Relaxed structures from a DFT study of interstitial O near the interface of amorphous HfO2 on amorphous Al2O3

They can include metastable forms and reference structures, such as a clean host or a free molecule. Learned potentials proposed many of the starting structures, and made any amorphous part.

A periodic cell (Al52Hf40O159, charge -1, net moment 1 μB), relaxed in r2SCAN:
251
Lattice="11 0 0 0 11 0 0 0 23.3476" pbc="T T T"
Al 7.738 5.747 0.027
O 0.785 4.636 0.144
O 2.363 0.184 0.252
Hf 10.956 6.65 0.37
Hf 4.762 2.327 0.469
O 3.9 5.504 0.535
O 9.703 3.08 0.556
O 6.833 7.201 0.645
Hf 8.18 1.83 0.818
Hf 4.41 10.118 1.025
Hf 7.842 8.913 1.146
O 9.626 7.983 1.28
O 1.186 8.207 1.31
O 4.302 7.872 1.446
O 8.437 10.932 1.445
O 7.498 5.018 1.647
O 1.078 2.005 1.656
O 4.239 1.121 1.922
O 5.083 3.76 1.989
Hf 5.39 5.846 1.956
O 6.142 9.816 1.99
O 10.214 5.582 2.061
Hf 0.082 3.774 2.205
O 6.965 1.759 2.554
O 3.115 9.989 2.573
Hf 2.221 0.803 2.879
O 1.652 4.423 3.115
Hf 2.848 8.033 3.084
Hf 10.656 8.551 3.071
O 8.376 9.117 3.221
O 0.486 10.416 3.165
Hf 8.478 5.288 3.397
O 3.878 6.302 3.361
Hf 7.326 10.934 3.44
O 9.563 3.458 3.542
O 6.606 6.486 3.558
Hf 5.343 2.673 3.717
O 1.124 7.295 3.702
O 9.418 7.025 4.134
O 3.598 1.786 4.179
O 8.98 0.591 4.448
O 7.123 3.957 4.363
O 1.293 1.31 4.578
O 4.563 4.271 4.631
Hf 2.655 5.177 4.652
Hf 7.504 7.957 4.77
O 3.301 8.621 4.899
O 6.431 9.79 4.896
O 6.51 1.533 5.126
Hf 8.457 2.514 5.09
O 10.69 9.046 5.101
Hf 10.869 0.062 5.227
O 2.057 3.566 5.678
Hf 5.756 5.576 5.676
O 7.8 6.02 5.733
O 5.797 7.588 5.91
O 10.067 5.003 6.034
O 1.339 6.048 6.041
Hf 10.565 7.178 6.016
O 4.231 0.262 6.134
Hf 2.677 1.636 6.146
Hf 4.682 9.282 6.08
O 10.299 2.072 6.16
O 8.566 8.489 6.333
O 3.838 5.916 6.469
O 1.458 10.951 6.693
O 8.103 3.163 6.941
O 4.43 2.837 7.015
Hf 0.643 4.117 6.991
Hf 5.708 1.244 7.199
O 0.966 8.19 7.305
O 9.928 10.621 7.331
O 7.768 0.828 7.479
Hf 8.473 5.091 7.469
O 6.316 5.035 7.551
Hf 7.96 9.84 7.566
Hf 2.557 6.941 7.684
O 1.586 2.374 7.844
O 9.714 6.827 7.847
O 5.908 10.132 7.759
O 3.721 8.684 7.86
Hf 9.493 1.753 8.041
Hf 0.663 9.946 8.259
O 10.101 3.796 8.405
O 1.523 5.298 8.395
Hf 4.937 4.027 8.647
O 3.885 0.809 8.687
O 6.047 2.336 8.955
O 4.142 5.887 9.304
O 0.006 0.782 9.353
O 8.419 9.227 9.352
Hf 4.296 9.935 9.423
O 8.39 5.462 9.525
Hf 2.214 1.648 9.629
O 3.213 3.496 9.668
O 2.129 10.336 9.704
Hf 9.466 7.31 9.825
O 2.233 7.28 9.919
O 0.01 8.675 9.86
O 8.9 2.158 9.968
O 5.806 8.442 10.025
Hf 2.202 5.198 10.282
O 0.808 3.748 10.548
Hf 9.586 4.027 10.495
O 5.85 10.926 10.472
O 5.62 3.974 10.796
Hf 5.59 1.876 10.885
Hf 4.539 7.129 10.862
O 10.551 6.025 10.983
Hf 7.272 9.581 11.045
O 3.628 8.947 11.214
Hf 10.196 0.83 11.269
O 3.706 1.492 11.267
Hf 1.511 8.873 11.292
O 8.396 7.837 11.466
O 1.277 1.423 11.6
O 8.258 0.259 11.756
O 8.254 4.419 12.035
O 3.214 5.928 11.999
O 6.145 6.479 12.018
O 10.163 2.685 12.106
Al 6.522 4.739 12.052
O 10.984 10.091 12.082
Al 0.868 3.158 12.226
Al 2.736 1.192 12.746
O 6.479 2.058 12.695
Al 10.748 6.258 12.743
O 1.115 7.436 12.8
Al 7.5 7.309 12.948
O 6.863 9.071 12.979
O 0.638 4.759 13.096
O 2.128 10.451 13.235
Al 8.133 1.308 13.315
O 2.242 2.901 13.359
O 9.075 6.318 13.548
Al 2.724 6.598 13.603
O 4.25 0.627 13.662
O 9.833 0.712 13.674
O 6.583 4.561 13.844
Al 0.341 10.646 13.853
Al 8.375 4.52 13.96
O 3.528 8.177 13.978
Al 5.638 1.52 14.189
O 8.64 2.788 14.287
Al 3.58 9.999 14.275
O 7.033 0.448 14.517
O 4.368 5.837 14.462
Al 6.829 9.683 14.647
Al 1.527 4.081 14.672
O 6.75 7.273 14.713
O 0.873 1.186 14.882
Al 10.231 2.099 14.904
Al 4.888 7.509 14.987
Al 5.38 4.58 15.114
O 1.943 5.835 15.062
O 10.82 9.619 15.198
O 10.842 3.796 15.349
O 5.176 9.462 15.264
O 5.234 2.764 15.391
O 8.223 9.153 15.599
O 8.429 5.178 15.781
O 3.071 10.795 15.803
Al 8.205 7.274 15.852
Al 2.185 1.339 16.047
O 2.408 3.189 15.98
O 9.974 7.067 16.191
O 9.66 1.197 16.312
Al 9.313 10.4 16.331
Al 10.255 5.176 16.431
Al 0.047 8.444 16.494
O 4.269 7.317 16.649
Al 2.307 6.275 16.792
O 5.854 4.874 16.85
O 1.627 7.937 17.137
Al 4.289 10.313 17.068
Al 5.516 2.358 17.163
Al 7.629 4.639 17.312
O 5.351 0.674 17.36
O 7.258 2.827 17.361
O 0.726 5.554 17.354
O 7.348 7.151 17.441
Al 8.535 1.642 17.559
O 10.336 9.692 17.623
O 8.014 10.971 17.579
O 2.488 1.554 17.752
Al 2.552 3.388 17.777
Al 5.591 7.593 17.773
O 9.594 4.36 17.925
O 3.189 5.171 17.884
O 5.478 9.305 18.024
O 2.888 10.098 18.26
O 4.404 3.141 18.355
Al 4.892 4.933 18.427
Al 6.818 10.289 18.648
Al 2.082 8.65 18.69
O 1.162 3.586 18.917
Al 0.167 5.091 19.022
O 9.187 2.029 19.125
O 7.612 5.103 19.056
O 5.353 6.532 19.112
Al 8.007 6.975 19.203
Al 10.646 10.404 19.237
Al 2.602 0.579 19.295
O 9.741 6.762 19.413
O 7.677 8.887 19.425
O 0.744 0.735 19.477
Al 8.839 3.828 19.568
O 0.57 8.92 19.615
O 3.114 7.92 19.894
O 6.768 0.485 20.05
O 1.121 6.254 20.069
Al 0.874 2.396 20.205
O 5.297 4.403 20.245
O 2.637 2.082 20.339
Al 10.919 7.492 20.442
O 3.965 10.935 20.368
Al 8.32 1.274 20.528
Al 3.89 3.26 20.523
O 9.44 10.738 20.46
O 10.304 4.161 20.561
O 7.844 3.023 20.816
Al 5.792 6.054 20.884
Al 2.726 6.397 20.855
O 7.292 7.007 20.917
Al 3.822 9.22 20.969
Al 7.175 8.737 21.116
O 1.929 9.886 21.069
O 2.918 4.619 21.221
Al 5.41 0.379 21.259
O 5.604 9.429 21.305
O 5.049 2.292 21.495
Al 6.415 3.486 21.628
O 4.412 6.842 21.638
O 0.481 2.417 21.98
O 10.885 8.033 22.12
Al 9.382 10.55 22.222
O 8.426 1.02 22.314
O 6.494 5.097 22.309
Al 10.397 3.914 22.415
O 8.176 9.279 22.479
O 2.066 6.641 22.615
O 9.418 5.564 22.773
O 3.466 8.996 22.787
Al 2.55 4.707 22.995
Hf 1.312 9.501 23.006
O 5.3 0.397 23.056
O 10.842 10.754 23.082
Al 3.712 7.206 23.232
Al 1.516 1.723 23.287
O 6.681 2.786 23.307
O 2.91 2.938 23.273

A periodic cell (Al52Hf40O159), relaxed in r2SCAN:
251
Lattice="11 0 0 0 11 0 0 0 23.3476" pbc="T T T"
Al 7.655 5.747 0.035
O 0.786 4.707 0.146
O 2.23 0.041 0.31
Hf 10.797 6.667 0.423
Hf 4.889 2.305 0.477
O 9.752 3.041 0.553
O 3.761 5.673 0.578
O 6.698 7.194 0.654
Hf 8.189 1.821 0.827
Hf 4.288 10.183 1.046
Hf 7.71 8.935 1.173
O 9.472 7.944 1.324
O 1.01 8.271 1.321
O 4.153 8.04 1.437
O 8.424 10.918 1.423
O 1.035 2.002 1.585
O 7.475 5.046 1.666
O 4.099 1.168 1.87
O 5.056 3.822 1.963
Hf 5.343 5.874 1.98
O 6.056 9.87 2.023
O 10.183 5.568 2.08
Hf 0.067 3.77 2.221
O 6.819 1.736 2.447
O 3.091 10.056 2.718
Hf 2.202 0.86 2.881
O 1.658 4.409 3.097
Hf 10.565 8.626 3.077
Hf 2.787 8.1 3.161
O 8.293 9.152 3.232
O 0.412 10.481 3.164
O 3.821 6.367 3.341
Hf 8.442 5.303 3.422
O 9.537 3.454 3.537
Hf 7.242 10.966 3.476
O 6.557 6.506 3.564
Hf 5.33 2.725 3.716
O 1.041 7.363 3.696
O 9.37 7.056 4.131
O 3.596 1.837 4.176
O 8.943 0.624 4.415
O 7.104 3.95 4.353
O 1.275 1.361 4.578
O 4.552 4.337 4.6
Hf 2.641 5.199 4.653
Hf 7.465 7.972 4.787
O 6.392 9.804 4.928
O 3.238 8.566 5.002
O 6.495 1.531 5.064
Hf 8.445 2.525 5.109
O 10.63 9.09 5.101
Hf 10.843 0.106 5.221
O 2.05 3.592 5.674
Hf 5.729 5.595 5.717
O 7.774 6.017 5.721
O 5.771 7.6 5.934
O 10.048 5.011 6.019
O 1.318 6.071 6.024
Hf 10.547 7.204 6
O 4.213 0.276 6.12
Hf 2.665 1.659 6.144
Hf 4.652 9.296 6.115
O 10.275 2.079 6.159
O 8.534 8.49 6.348
O 3.812 5.914 6.484
O 1.438 10.973 6.674
O 4.443 2.863 6.999
O 8.078 3.179 6.952
Hf 0.631 4.134 6.988
Hf 5.682 1.25 7.21
O 0.943 8.217 7.287
O 9.907 10.64 7.345
O 7.745 0.84 7.433
Hf 8.469 5.107 7.476
O 6.313 5.067 7.581
Hf 7.946 9.851 7.577
Hf 2.527 6.969 7.679
O 1.589 2.393 7.833
O 9.713 6.833 7.838
O 5.888 10.14 7.773
O 3.707 8.694 7.891
Hf 9.466 1.762 8.049
Hf 0.658 9.972 8.254
O 10.095 3.798 8.399
O 1.517 5.308 8.383
O 3.885 0.816 8.669
Hf 4.934 4.04 8.664
O 6.04 2.34 8.955
O 0.012 0.807 9.346
O 4.14 5.9 9.323
O 8.415 9.231 9.357
Hf 4.299 9.945 9.444
O 8.403 5.468 9.532
Hf 2.219 1.665 9.624
O 3.208 3.514 9.662
O 2.129 10.348 9.706
Hf 9.475 7.314 9.825
O 2.189 7.287 9.897
O 10.999 8.704 9.851
O 8.884 2.161 9.968
O 5.813 8.449 10.038
Hf 2.19 5.219 10.279
Hf 9.595 4.023 10.499
O 5.869 10.931 10.476
O 0.81 3.75 10.552
O 5.634 3.979 10.803
Hf 5.616 1.88 10.886
Hf 4.569 7.122 10.876
O 10.571 6.033 10.983
Hf 7.287 9.581 11.059
O 3.723 1.505 11.248
O 3.624 8.932 11.211
Hf 10.223 0.813 11.268
Hf 1.511 8.863 11.276
O 8.413 7.836 11.471
O 1.298 1.421 11.595
O 8.295 0.243 11.767
O 8.279 4.42 12.046
O 3.211 5.942 11.991
O 6.166 6.473 12.028
O 10.173 2.666 12.1
Al 6.545 4.731 12.065
O 0.008 10.086 12.099
Al 0.879 3.154 12.232
Al 2.762 1.189 12.733
O 6.535 2.058 12.681
Al 10.761 6.254 12.749
O 1.126 7.437 12.811
Al 7.523 7.303 12.954
O 6.883 9.064 12.995
O 0.643 4.75 13.107
Al 8.181 1.301 13.322
O 2.149 10.461 13.254
O 2.258 2.891 13.364
O 4.306 0.595 13.6
O 9.089 6.319 13.563
Al 2.732 6.603 13.6
O 9.869 0.704 13.696
O 6.61 4.554 13.857
Al 0.371 10.646 13.872
Al 8.4 4.508 13.973
O 3.562 8.177 13.974
Al 5.681 1.495 14.146
O 8.678 2.778 14.306
Al 3.615 10.003 14.257
O 7.067 0.43 14.516
O 4.389 5.818 14.45
Al 1.554 4.077 14.687
O 6.769 7.277 14.723
Al 6.865 9.664 14.666
O 0.907 1.181 14.906
Al 10.268 2.089 14.927
Al 4.904 7.482 14.981
Al 5.393 4.554 15.12
O 1.971 5.836 15.064
O 10.845 9.626 15.242
O 5.205 9.451 15.3
O 5.291 2.716 15.365
O 10.874 3.785 15.374
O 8.255 9.144 15.639
O 8.467 5.163 15.802
O 3.158 10.846 15.783
Al 8.223 7.257 15.859
Al 2.232 1.362 16.048
O 2.452 3.2 15.994
O 9.993 7.054 16.197
O 9.723 1.171 16.342
Al 10.288 5.168 16.446
Al 9.374 10.373 16.367
Al 0.074 8.408 16.492
O 4.229 7.286 16.639
O 5.868 4.912 16.834
Al 2.378 6.253 16.796
Al 4.364 10.279 17.018
Al 5.607 2.281 17.112
O 1.645 7.925 17.142
O 7.328 2.819 17.331
Al 7.604 4.65 17.301
O 0.773 5.56 17.346
O 5.498 0.583 17.406
O 7.334 7.117 17.429
Al 8.59 1.633 17.57
O 8.112 10.945 17.641
O 10.43 9.646 17.694
O 2.533 1.549 17.759
Al 2.662 3.366 17.81
Al 5.571 7.518 17.759
O 3.207 5.162 17.945
O 9.673 4.388 17.984
O 5.463 9.231 18.038
O 4.509 3.111 18.172
O 2.94 10.133 18.223
Al 4.893 4.835 18.478
Al 2.167 8.68 18.612
Al 6.787 10.305 18.605
O 1.216 3.566 18.927
Al 0.239 5.05 18.99
O 9.241 2.001 19.147
O 7.605 5.066 19.057
O 5.376 6.471 19.125
Al 7.935 6.977 19.193
Al 10.613 10.527 19.223
Al 2.694 0.613 19.291
O 9.664 6.904 19.37
O 7.641 8.879 19.407
O 0.819 0.733 19.522
Al 8.88 3.832 19.569
O 3.125 7.925 19.83
O 0.671 9.044 19.793
O 6.757 0.467 20.049
O 1.041 6.34 20.04
Al 0.934 2.398 20.23
O 2.706 2.124 20.343
O 5.108 4.374 20.362
Al 8.299 1.267 20.531
Al 10.788 7.473 20.493
O 9.439 10.711 20.483
O 3.871 10.815 20.464
O 10.338 4.183 20.585
O 7.851 3.026 20.785
Al 5.725 6.052 20.907
Al 2.616 6.499 20.87
O 7.255 6.987 20.932
Al 4.02 9.054 20.936
O 1.5 9.598 20.877
Al 3.727 3.288 21.1
Al 7.228 8.723 21.103
Al 5.382 0.351 21.266
O 2.724 4.79 21.317
O 5.684 9.435 21.321
O 5.138 2.203 21.501
Al 6.411 3.478 21.579
O 4.377 6.979 21.626
O 0.481 2.37 21.999
O 10.658 8.07 22.134
Al 9.353 10.513 22.242
O 8.456 1.022 22.318
O 6.413 5.088 22.316
Al 10.421 3.912 22.42
O 8.145 9.27 22.516
O 1.96 7.023 22.565
O 3.422 9.1 22.67
O 9.349 5.537 22.793
Hf 1.327 9.288 22.941
O 3.279 3.108 22.987
O 10.867 10.777 23.041
O 5.316 0.354 23.087
Al 2.536 4.713 23.097
Al 3.657 7.319 23.234
Al 0.922 1.228 23.332
O 6.768 2.826 23.278

A periodic cell (Al52Hf40O159, charge +2), relaxed in r2SCAN:
251
Lattice="11 0 0 0 11 0 0 0 23.3476" pbc="T T T"
O 0.778 4.469 0.144
Al 7.827 5.707 0.052
Al 3.309 7.096 0.066
Hf 0.072 6.511 0.298
Hf 1.19 9.461 0.352
O 2.42 0.115 0.522
Hf 4.67 2.283 0.475
O 9.655 3.066 0.549
O 3.792 5.378 0.49
O 7.163 7.238 0.644
Hf 8.117 1.874 0.86
Hf 4.512 9.977 1.042
Hf 8.065 8.934 1.098
O 1.767 7.555 1.16
O 10.055 8.208 1.156
O 4.434 7.775 1.357
O 8.58 10.991 1.415
O 0.989 1.913 1.639
O 7.468 4.92 1.616
O 6.311 9.783 1.847
Hf 5.34 5.784 1.897
O 4.36 1.102 2.009
O 5.03 3.713 1.981
O 10.187 5.593 2.007
Hf 0.073 3.723 2.186
O 0.871 9.844 2.34
O 6.997 1.732 2.615
O 3.417 9.901 2.699
Hf 2.31 0.698 2.752
O 1.639 4.391 3.056
Hf 2.869 7.963 3.111
Hf 10.624 8.361 3.171
O 8.439 9.044 3.177
O 3.873 6.238 3.331
Hf 8.421 5.234 3.368
Hf 7.353 10.877 3.407
O 9.531 3.447 3.549
O 6.582 6.437 3.494
Hf 5.258 2.601 3.7
O 1.129 7.184 3.686
O 3.443 1.811 4.131
O 9.394 6.947 4.171
O 1.212 0.861 4.425
O 7.072 3.942 4.355
O 8.943 0.556 4.483
O 4.495 4.205 4.63
Hf 2.586 5.121 4.635
Hf 7.433 7.91 4.738
O 6.336 9.731 4.744
O 3.172 8.456 5.002
O 10.742 9.163 4.991
Hf 8.364 2.496 5.083
O 6.436 1.521 5.151
Hf 10.735 0.113 5.489
O 1.863 3.486 5.57
Hf 5.689 5.532 5.669
O 7.722 6.026 5.754
O 5.727 7.562 5.86
O 1.29 6.036 6.037
Hf 4.605 9.258 6.036
O 4.157 0.24 6.056
Hf 2.605 1.608 6.094
O 10.015 5.063 6.123
Hf 10.486 7.16 6.086
O 10.252 2.082 6.208
O 8.556 8.58 6.222
O 3.784 5.824 6.491
O 1.394 0.012 6.813
O 8.053 3.161 6.934
O 4.311 2.8 6.994
Hf 0.596 4.106 7.018
Hf 5.614 1.217 7.199
O 0.871 8.199 7.304
O 9.869 10.616 7.406
O 7.689 0.808 7.52
O 6.247 5.007 7.55
Hf 8.391 5.097 7.504
Hf 2.503 6.947 7.645
Hf 7.896 9.819 7.577
O 5.851 10.086 7.683
O 1.583 2.413 7.83
O 9.562 6.901 7.863
O 3.675 8.674 7.851
Hf 9.377 1.796 8.104
Hf 0.616 9.932 8.339
O 10.027 3.805 8.431
O 1.492 5.301 8.388
O 3.853 0.754 8.617
Hf 4.825 4.027 8.618
O 5.96 2.365 8.928
O 4.09 5.9 9.324
O 10.958 0.819 9.355
O 8.363 9.241 9.37
Hf 4.284 9.907 9.414
Hf 2.228 1.638 9.575
O 8.337 5.477 9.563
O 3.138 3.514 9.705
O 2.104 10.334 9.727
O 2.111 7.302 9.878
Hf 9.388 7.341 9.859
O 10.933 8.72 9.906
O 8.816 2.195 10.021
O 5.801 8.447 10.03
Hf 2.142 5.256 10.292
O 5.872 10.949 10.392
Hf 9.543 4.066 10.536
O 0.702 3.848 10.558
O 5.602 3.988 10.823
Hf 5.647 1.899 10.882
Hf 4.577 7.106 10.873
O 10.475 6.092 11.023
Hf 7.247 9.621 11.075
O 3.758 1.466 11.195
O 3.616 8.908 11.193
Hf 10.204 0.836 11.267
Hf 1.504 8.879 11.276
O 1.3 1.476 11.537
O 8.354 7.88 11.507
O 8.277 0.262 11.794
O 3.175 6.024 12.012
O 8.245 4.46 12.113
Al 6.497 4.731 12.105
O 6.135 6.48 12.075
O 0.015 10.149 12.105
O 10.156 2.66 12.156
Al 0.852 3.186 12.191
Al 2.762 1.251 12.663
O 6.527 2.086 12.715
Al 10.698 6.337 12.766
O 1.079 7.509 12.822
Al 7.47 7.35 12.981
O 6.804 9.108 13.013
O 0.598 4.825 13.069
O 2.174 10.512 13.234
O 2.281 2.996 13.255
Al 8.164 1.316 13.354
O 4.269 0.726 13.641
O 9.04 6.405 13.626
Al 2.68 6.747 13.584
O 9.811 0.673 13.794
O 6.544 4.548 13.911
Al 0.387 10.687 13.854
Al 8.344 4.529 14.003
O 3.563 8.266 14.015
Al 5.682 1.564 14.204
O 8.658 2.805 14.345
Al 3.612 10.101 14.277
Al 1.534 4.251 14.543
O 4.352 5.867 14.522
O 7.043 0.469 14.562
O 0.946 1.296 14.747
Al 6.856 9.702 14.686
O 6.745 7.342 14.764
Al 10.275 2.132 14.89
O 1.906 6.013 15.046
Al 4.897 7.527 14.998
Al 5.315 4.561 15.164
O 10.931 9.661 15.242
O 10.895 3.832 15.339
O 5.189 9.54 15.356
O 5.273 2.725 15.499
O 8.284 9.192 15.623
O 3.187 0.006 15.813
Al 2.343 1.609 15.76
O 2.532 3.456 15.782
O 8.457 5.202 15.804
Al 8.263 7.295 15.841
O 10.049 7.041 16.251
Al 9.411 10.449 16.316
O 9.834 1.257 16.383
Al 10.3 5.178 16.418
Al 0.106 8.44 16.505
O 4.245 7.338 16.674
Al 2.491 6.383 16.756
O 5.851 4.872 16.891
Al 4.405 10.352 17.012
O 1.647 7.93 17.25
Al 5.632 2.365 17.269
Al 7.62 4.742 17.32
O 0.894 5.332 17.31
O 7.368 7.16 17.443
O 5.502 0.655 17.509
O 2.249 1.899 17.475
O 7.384 2.89 17.483
Al 2.073 3.759 17.548
Al 8.705 1.731 17.606
O 10.33 9.623 17.63
O 8.147 0.074 17.654
Al 5.602 7.588 17.8
O 3.233 5.164 17.892
O 9.642 4.461 17.982
O 5.479 9.3 18.057
O 2.91 10.231 18.252
O 4.567 3.092 18.511
Al 4.916 4.913 18.477
Al 6.814 10.384 18.578
Al 2.184 0.745 18.702
Al 2.12 8.746 18.759
O 1.08 3.551 19.039
Al 0.116 5.144 19.055
O 7.614 5.217 19.061
O 9.36 2.138 19.241
O 5.285 6.553 19.153
Al 8.072 7.072 19.207
Al 10.539 10.323 19.23
O 0.56 0.77 19.3
O 7.73 8.97 19.389
O 9.806 6.853 19.497
Al 8.736 3.946 19.601
O 0.668 9.067 19.739
O 1.164 6.289 19.94
Al 0.147 2.421 20.027
O 3.079 7.978 19.982
O 6.75 0.458 20.091
O 2.899 1.658 20.078
Al 4.037 3.161 20.304
O 5.367 4.453 20.323
Al 0.059 7.578 20.501
O 9.434 10.829 20.473
Al 8.268 1.304 20.559
O 10.227 4.165 20.574
O 7.739 3.03 20.746
Al 2.744 6.26 20.754
O 3.865 10.72 20.803
Al 5.817 6.109 20.947
O 7.296 7.088 20.892
O 2.975 4.438 21.043
O 2.804 0.632 21.094
Al 7.315 8.817 21.102
Al 4.055 8.735 21.258
Al 5.481 0.354 21.376
O 5.049 2.218 21.434
O 5.689 9.42 21.404
Al 6.362 3.52 21.659
O 4.382 6.935 21.706
O 0.382 2.35 21.836
O 0.112 8.06 22.204
Al 9.497 10.696 22.241
O 8.435 1.092 22.327
O 6.532 5.146 22.349
Al 10.381 3.854 22.427
O 1.989 6.296 22.395
O 8.36 9.348 22.433
O 9.474 5.521 22.725
Al 2.519 4.507 22.847
O 3.168 8.919 22.818
O 0.08 10.945 22.911
O 5.3 0.38 23.125
Al 1.317 1.497 23.233
O 2.808 2.736 23.162
O 6.587 2.774 23.299
